subsurface interstitial O under the Si-terminated PtSi(011) surface, axes b < a < c, the most weakly bound atom of an adsorbed layer of 5.1 O atoms/nm² (4 per cell), with the others left on the surface, most stable site 2.37 to 4.73 Å deep | RPBE on rescaled rev-vdW-DF2 geometries (remark: the same calculation in rev-vdW-DF2 missed its lab check on pure metals; the layer reconstructs the surface, and other reconstructions may be lower; a host atom moved far off its site) | ΔE vs. O(ads) 3.02 eV
Ni(CO)4 adspecies on the Al termination of Ni2Al3(10-11) | detailed balance with unit sticking on r²SCAN+rVV10//rev-vdW-DF2 (remark: the same calculation in rev-vdW-DF2 missed its lab check on binding energies) | log10(k_des/s⁻¹) at 200 °C -6.9 | log10(k_des/s⁻¹) at 300 °C -2.4 | log10(k_des/s⁻¹) at 400 °C 0.8
amorphous indium gallium zinc oxide with an atomic ratio of In:Ga:Zn = 1:3:6, In atom (bonded to 5 O; 3.19 Å from the defect) at interstitial H (charge -1; as a hydroxyl; nearest metals Zn at 2.6 Å, Zn at 2.7 Å, Zn at 2.9 Å, Ga at 3.0 Å and In at 3.2 Å) | HSE06 on r²SCAN geometries (remark: such values missed their lab check, which had only other elements; a learned potential made the glass; it may ionize in a larger cell; metals trap two of the electrons, and in HSE06 such forms are almost never as stable as charge +1; the sign means little, as η is near 1) | indium-115 quadrupolar coupling C_Q 129 MHz
thermal ALD of ScSi on Sc/Si-terminated ScSi(010) (axes c < a < b) from Sc(MeCp)3, then SiH4, then H2, doses: 10 Pa for 2 s then 100 Pa for 10 s then 100 Pa for 10 s, with 5 s purges | a mean-field microkinetic model on r²SCAN+rVV10//rev-vdW-DF2 (worse than guessing on published processes) (remark: this model missed its lab check; the model has no silicide that is richer in Si; growth from the precursor alone may be false; the precursor already loosens a ligand as it lands; the model has no sink for the precursor's carbon, so any that stays limits growth; no growth of ScSi; that may be false, as this functional puts deposition too far uphill) | net growth per cycle of scandium at a deposition temperature of 100 °C 0.00 atoms/nm²
β-Ga2O3, S(O)-Be(Ga), charge 0, spin 1/2, on the Ga site with 4 O at a mean 1.84 Å and the O site with 3 Ga at a mean 1.91 Å, about Cs symmetry, nucleus: O with 3 Ga at 1.84 to 1.93 Å, 3.07 Å from the atom with the most spin, mean of 2 alike | HSE06 (remark: this charge is never the stable one) | net p-electron spin within the atom's projector augmented-wave sphere 0.013 electrons
polar orthorhombic (Pca21) ZrO2 with Zn on 3.12% of the cation sites and compensating vacancies on 1.56% of the O sites, (111) film at 0% biaxial strain, one quasi-random Zr31ZnO63 cell, lowest unconstrained path found for polarization reversal in 32 formula units | r2SCAN (remark: not checked against measurements) | ΔE_sw (switching barrier) 25.0 meV per formula unit
MoOF4(a) → MoF4(a) + O(a) on the Mo(110) surface with a preadsorbed fluorine density of 10.7 atoms/nm², periodic surface cell of 1.12 square nanometres | optB88-vdW//rev-vdW-DF2 (remark: the same calculation in rev-vdW-DF2 missed its lab check on clean surfaces' barriers; the layer rearranges into a higher form than its reference, and a lower one may exist; an adsorbed state may be short-lived; the layer has a lower arrangement that the search missed; the barrier may be far too high, as the top wasn't joined to the reactant; no saddle, as the path falls straight to the products) | proposed-path barrier height above the adsorbed initial state 0.43 eV
La2Si2O7 with an amorphous structure, one Ne atom, at one cell's bottleneck, in a ring of 2 La, 3 Si and 5 O atoms, centred 0.88 Å from the nearest atom of the undisturbed glass, closest contact Ne to Si 2.48 Å | rev-vdW-DF2 on r²SCAN+rVV10 geometries (remark: not checked against measurements; a learned potential made the glass; bonds of the glass change) | energy barrier for permeation from the gas phase to the highest saddle point on the most favourable path through the glass 1.55 eV | percolation barrier for diffusion through the glass, measured from the deepest site 1.55 eV
vacant O site near the interface of the HfO2/SiO2 stack on the (110) face of Si, 0.3 Angstrom into the amorphous SiO2 layer from interface 2, the first SiO2–HfO2 interface, site bonded to 1 Hf + 1 Si | r2SCAN (remark: one site in one model; a metastable level in HSE06; includes a wider rearrangement of the stack; the same calculation in HSE06 missed its lab check) | thermodynamic transition level ε(+1/0) relative to the Si valence band maximum 0.11 eV
argutite (GeO2), Fe(Ge), spin magnetic moments of 3 and 2 μB in charge states +1 and 0, respectively | r2SCAN (remark: one charge would lose its carrier to a band; such values missed their lab check) | accepting-mode phonon energy ħΩ for charge state +1, along the +1/0 configuration coordinate 50 meV | Franck–Condon shift d_FC in charge state 0, from the geometry of charge state +1 0.61 eV | Huang–Rhys factor S for relaxation in charge state 0 from the geometry of charge state +1 8.9 | accepting-mode phonon energy ħΩ for charge state 0, along the +1/0 configuration coordinate 53 meV | free-to-bound emission linewidth at 0 K (electron capture in charge state +1) 0.50 eV
amorphous In-Ga-Zn oxide (In:Ga:Zn = 5:1:3), O atom (bonded to 3 In and 1 Zn at 2.04 to 2.27 Å), defect-free, quenched sample 6 | r²SCAN with semicore states (remark: such values missed their lab check; a learned potential made the glass) | ¹⁷O quadrupole coupling C_Q (eQV_zz/h) 1.78 MHz
gaseous Pt(O2CH), name: (formato)platinum | G0W0@ωB97X-D3(BJ)//ωB97X-D3(BJ) (remark: not checked against measurements) | ionisation energy of occupied level 1, counted from the highest, degenerate levels grouped 9.0 eV | ionisation energy of occupied level 2, counted from the highest, degenerate levels grouped 9.1 eV | ionisation energy of occupied level 3, counted from the highest, degenerate levels grouped 9.4 eV | ionisation energy of occupied level 4, counted from the highest, degenerate levels grouped 9.7 eV | ionisation energy of occupied level 5, counted from the highest, degenerate levels grouped 9.9 eV | ionisation energy of occupied level 6, counted from the highest, degenerate levels grouped 10.2 eV
monoclinic ZrO2 (P21/c), N on O's site next to Y on Zr's site, charge -1, spin 1/2, on the O site with 4 Zr at a mean 2.21 Å, about C1 symmetry, nucleus: Y with 6 O at 2.15 to 2.34 Å and 1 N at 2.46 Å, part of the defect, 2.46 Å from the atom with the most spin | HSE06 (remark: this charge is never the stable one; the isotropic part lacks core polarization) | A_iso(⁸⁹Y) -15.6 MHz | A_dip(⁸⁹Y) (A∥ = A_iso + 2A_dip) -5.56 MHz
B2Zr (P6/mmm), oxygen diffusing interstitially, along the fastest diffusion direction, in the (001) plane | PBEsol + harmonic transition-state theory on rescaled r²SCAN geometries and vibrations (remark: not checked against measurements) | log10 diffusivity (m²/s, T = 100 °C) -20.1 | log10 diffusivity (m²/s, T = 400 °C) -14.1 | log10 diffusivity (m²/s, T = 800 °C) -11.3 | diffusion E_a (local Arrhenius slope, 400 °C) 1.01 eV | log10 of the diffusion pre-exponential factor D_0 (m²/s) at 400 °C -6.5
the aqueous cleavage of the Zr-O bond of Zr(OH)3-OZr(OH)3 (a cluster model of ZrO2) by H2SO4, 3 further explicit waters, etchant at 1 mol/L, its parts already together, a path on which the metal first binds the new group | ωB97M-V/SMD//B3LYP-D4 (remark: this method missed its lab check; includes the metal's uptake of water; the metal may hold too few waters; forms with a further bridge, which can be much lower, were left out) | G(TS1) − G(separated reactants) for Zr–O formation at 25 °C -107.6 kJ mol⁻¹ | G_rel of intermediate 2 after coordination of a new non-water ligand to the metal and before bond cleavage (25 °C, reference: separated reactants) -161.5 kJ mol⁻¹ | free-energy change from the separated reactants to the third intermediate at 25 °C (scissile bond intact, incoming non-water group coordinated to the metal) -126.1 kJ mol⁻¹
amorphous indium gallium zinc oxide with an atomic ratio of In:Ga:Zn = 4:2:3, O atom (neighbours In at 2.09 Å (which has 6 O), In at 2.10 Å (5 O), In at 2.22 Å (5 O); 2.62 Å from the defect) at an O vacancy holding one H (charge -1; as H on metal; the missing O was bonded to 3 In and 1 Zn; nearest metals In at 2.0 Å, In at 2.0 Å, Zn at 2.3 Å, In at 2.7 Å and Zn at 3.2 Å) | LAK ΔSCF on r²SCAN geometries (remark: not checked against measurements; a learned potential made the glass; it may ionize in a larger cell; metals trap two of the electrons, and in HSE06 such forms are almost never as stable as charge +1; without the cell's charged background, about 0.2 eV higher per unit of positive charge) | O 1s core-level shift (CLS) from the mean O binding energy in the pristine film -1.27 eV
H interstitial near the o-HfO2(100)/a-Al2O3 interface, 3.5 Å from interface 1 in a-Al2O3, bonded to 1 O for q = +1 and to 2 Al for q = -1 | HISS (remark: one site in one model; its depth differs with its charge; the same calculation in HSE06 missed its lab check) | ε(+1/-1) above the valence band of orthorhombic-phase HfO2 4.79 eV
N-covered W(110) at a coverage of 1.2 N atoms/nm², starting from the clean surface, in-plane supercell area: 0.85 nm2 | r²SCAN+rVV10 (remark: from a provisional projection) | bond-averaged N-W ICOHP for added N atoms with W coordination number 3 -5.48 eV | average N–W ICOBI of added N atoms coordinated to 3 W 0.77
hydroxylated m-HfO2(001) slab carrying 7.6 bridging OH groups per square nanometre, reaction O-H* + O-Sn(NMe2)3* → (O)2Sn(NMe2)2* + HNMe2 (later ligand exchange; following O-H* + Sn(NMe2)4 → O-Sn(NMe2)3* + HNMe2; the grafted Sn is bonded to two O and one OH of the surface), computational cell spanning 1.06 nm^2 | r²SCAN+rVV10 | slab HOMO energy vs. vacuum before reaction -4.72 eV | vacuum-aligned lowest empty level of the slab before the surface reaction -2.11 eV | transition-state shift in the cell's outward dipole with respect to the surface before the reaction step 0.25 e Å
clean In0.5Ga0.5As(110) surface, surface In atom (bonded to 3 As, and to I of the adsorbate; 0.3 Å below the adsorbate-free surface's top heavy atom) beside reacted SiH2I2 (split into H2ISi (on As) and I (on In)), surface concentration Γ = 0.69 nm⁻² | PBEsol ΔSCF on r²SCAN+rVV10 geometries (remark: its lab check passed, but had no case like this; the alloy is an ordered stand-in; its calibration, in a metal, may not carry over; other products may be lower) | In 3d5/2 core-level binding energy (CLBE, from the surface's pre-adsorption vacuum level, aligned to one measured peak) 449.11 eV
Li_W substitutional defect in amorphous W50Si20N30, averaged over sites | r2SCAN (remark: not checked against measurements; a learned potential made the glass; other atoms move most in some hops; some hops end in hardly any well; only 2 sites gave a value; sites were chosen for an easy hop of the host's atom) | energy barrier for hopping into an adjacent W vacancy 0.56 eV
Cp adsorbed on Si-terminated NiSi2(111) precovered with 7.8 O per nm², periodic surface cell of 1.15 square nanometres | rev-vdW-DF2 (remark: the layer has a lower arrangement that the search missed; the search may have missed a lower arrangement of the layer; may include a further rebuilding of the surface) | shortest C-Si distance (adsorbate C, surface Si) 1.94 Å | shortest C-Ni distance (adsorbate C, surface Ni) 2.11 Å | r_max(C–C), adsorbate-internal bonds 1.54 Å
sinoite (N2OSi2), Vac(Si)-Vac(O), charge-state-specific ground-state geometry | HSE06 (remark: not checked against measurements) | ΔE_form at ε_vol = -1.5% (hydrostatic), q = -2, E_F at VBM 137 meV | ΔE_form at ε_vol = +1.5% (hydrostatic), q = -2, E_F at VBM -155 meV | E_form(ε_biax = -2%) − E_form(ε_biax = 0), (001) plane, q = -2, E_F = E_V 154 meV | E_form(ε_biax = +2%) − E_form(ε_biax = 0), (001) plane, q = -2, E_F = E_V -375 meV | change in defect formation energy at -1% strain under uniaxial stress along [100], charge state -2, Fermi level at the VBM -17 meV | change in defect formation energy at +1% strain under uniaxial stress along [100], charge state -2, Fermi level at the VBM -19 meV
intermediate in the aqueous oxidation of the Ge-Si bond of Ge(SiH3)2(OH)-SiH3 (a cluster model of SiGe) by H2O2 with NH3, 3 further explicit waters, etchant at 1 mol/L, its parts already together, multistep oxidation; at this point: with the bond whole | B3LYP-D4/C-PCM | Ge(central)–Si(leaving) bond length 2.414 Å
amorphous oxide of In and Ga in the atomic ratio 1:2, O atom (bonded to 2 In and 2 Ga; to 1 In and 2 Ga without the defect; 2.43 Å from the defect) at an O vacancy holding one H (charge +1; as H on metal; the missing O was bonded to 3 Ga; nearest metals Ga at 1.7 Å, Ga at 1.9 Å, Ga at 2.2 Å, In at 3.2 Å and Ga at 3.7 Å) | LAK on r²SCAN geometries (remark: such values missed their lab check; a learned potential made the glass; includes a lasting rearrangement of the glass) | ¹⁷O quadrupole coupling C_Q (eQV_zz/h) -2.46 MHz
amorphous indium gallium zinc oxide with an atomic ratio of In:Ga:Zn = 3:1:1, In atom (bonded to 6 O at 2.12 to 2.35 Å), defect-free, melt-quenched sample 6 | LAK on r²SCAN geometries (remark: such values missed their lab check, which had only other elements; a learned potential made the glass) | indium-115 quadrupolar coupling C_Q -74 MHz
the reaction RuCp2* → Ru(Cp)* + (Cp)* on Al/Ru-terminated RuAl(110) | r²SCAN+rVV10//rev-vdW-DF2 (remark: the same calculation in rev-vdW-DF2 missed its lab check; the path may rise further; only an estimate, as no saddle converged; the slab's lower magnetic state isn't used) | intrinsic activation energy of the surface step, from the adsorbed reactant 1.76 eV | transition-state energy relative to the gas-phase reactant 0.76 eV
H_i in a-In-Ga-Zn-O (In:Ga:Zn = 2:1:2), 161-atom supercell, sample 5, E_F at the CBM, referenced to ½H2 | HISS (remark: a learned potential made the glass; not checked against measurements) | formation energy of the most favorable site in the +1 charge state -1.09 eV
β-Si3N4(0001) with 6.0 NH2 and 6.0 NH per nm², band of the antisymmetric C-H stretch of CH2 bonded to two C (one mode per cell) at the reacting site after the step Ru(chd)(CO)3 → Ru(chd)(CO)2* + CO (chd = 1,3-cyclohexadiene), 1.5 nm² cell | r²SCAN+rVV10 (remark: not checked against measurements; the product may have lower forms) | absolute IR intensity A per cell (E-field perpendicular to the surface) 13 km/mol
reaction Co(iPr-amd)2* → Co(iPr-amd)* + iPr-amd* on Si-terminated CoSi2(111) precovered with 5.4 Cl per nm², 1.49 nm² cell, iPr-amd: N,N'-diisopropylacetamidinate | harmonic transition-state theory on optB88-vdW//rev-vdW-DF2 (remark: the same calculation in rev-vdW-DF2 missed its lab check on clean surfaces' barriers; a lower path may have been missed; may be too fast, as any rise to the separated fragments isn't counted) | log10(reaction probability per collision from the gas) at 300 °C, site blocking by the layer ignored -3.8
bare Al(111), ordered monolayer of the thiol C12H26S (R-SH → RS* + ½ H2, R = dodecyl), 4.15 molecules per nm², 2 per cell | r²SCAN+rVV10 on rev-vdW-DF2 geometries (remark: this kind of calculation missed its lab check; such changes were mostly too negative; a thicker slab binds a little more weakly) | work function change upon coating -0.91 eV
amorphous In-Ga-Zn oxide (In:Ga:Zn = 2:1:3), Zn atom (bonded to 3 O; to 4 O without the defect; 2.43 Å from the defect) at interstitial H (charge -1; as a hydroxyl; nearest metals Zn at 2.1 Å, Zn at 2.3 Å, Zn at 2.4 Å, In at 2.5 Å and In at 2.7 Å) | r2SCAN (remark: not checked against measurements; a learned potential made the glass; the structure isn't a minimum in HSE06; metals trap two of the electrons, and in HSE06 such forms are almost never as stable as charge +1; includes a lasting rearrangement of the glass; without the cell's charged background, about 0.2 eV higher per unit of positive charge; with the core hole its sign may differ) | Zn 1s binding energy shift without final-state effects, relative to the Zn average in the defect-free film 0.72 eV | Zn 1s binding energy shift in the initial-state approximation, relative to the same atom without the defect 0.84 eV